SG4 predicts that the (010) surface of Sr2NiGe2 (C2/m) (4.3 Å film) has an E_vac − EF of 2.39 eV. HSEsol predicts that the (110) surface of MgInBi (F-43m) (7.4 Å film) (remark: doubtful: it includes the strain energy of another functional's geometry) has a surface energy γ of 0.57 J/m². r2SCAN predicts that CoRu₃V₄ (Im3̄m) has a D_calc of 8.950 g/cm³, a mean nearest-neighbour distance of 2.574 Å, an a-axis length of 5.944 Å, an avg. distance from Ru to its 8 NNs of 2.574 Å and an avg. distance from Co to its 8 NNs of 2.574 Å. MACE-MPA-0 (machine-learned potential) predicts that Ag₂CaGa (R3̄m) has a formation energy of -0.26 eV per atom. HSE06 gives BiIn₄P₃ (Imma) a computed band gap of 0.43 eV. PBEsol predicts that Al₂Pd (Fm3̄m) has a D(E) averaged from about 0.4 eV below to about 0.4 eV above EF of 0.384 states/eV per atom. HSE03 predicts that AlCoCuNi (Pmmm) has a computed band gap of 0.00 eV. DD-RSH-CAM gives neutral V_Zn (site 1 of 3) in Al₂O₆Zn₃ (R3m) (44-atom cell) a computed energy gap between occupied and unoccupied states of 2.880 eV, a total spin moment per cell of 2 μ_B and a maximum local spin moment of 0.652 μ_B. MS1 gives ordered PbS₀.₂₅Te₀.₁₂₅Se₀.₆₂₅ (I4/mmm) (remark: doubtful: it includes the strain energy of another functional's geometry) a mixing energy relative to Pb₄STe₃ and Pb₄SSe₃ in the P4/mmm structure of 6.683 meV atom⁻¹. HSE06+D3 predicts that a sheet of I₂S₂Zr (C2/m) (4 layers) has an ionization energy of 6.62 eV. HSE06 gives Se_Te in C₂TeY₄ (P2₁/m) (1 in 4) a substitution energy of -0.72 eV. PBEsol predicts that Ag₅Cu₃ (R3̄m) has a D(E) averaged from about 0.4 eV below to about 0.4 eV above EF of 0.300 states/eV per atom. r2SCAN gives AsSb₃Zr₅ (P6₃/mcm) an a-axis length of 8.638 Å and a lattice parameter c of 5.937 Å. r2SCAN+SOC predicts that GaRuScZr (P4mm) has a D(E) averaged from about 0.4 eV below to about 0.4 eV above EF of 0.357 states/eV per atom. r2SCAN predicts that neutral V_Ni (site 4 of 4) in Ir₃Ni₄PtSi₈ (Pm) (32-atom cell, from the pure elements) has a formation energy E_f of 2.06 eV. BEEF-vdW gives Si substituting for C in Nb4AlSnC2 (P-6m2) (1 in 8) a D(E) averaged from about 0.4 eV below to about 0.4 eV above EF of 0.507 states/eV per atom.